Computed values

BEEF-vdW run on RbMgAsBrCl5 (space group P1) finished: energy of mixing from RbMgAsCl6 and RbMgAsBr6 in the P312 structure = -1.059 meV/atom